Calculated properties

(10-11)-oriented Al2C3Nb5 surface (space group R-3m, #166) / r²SCAN / surface energy 2.41 J/m²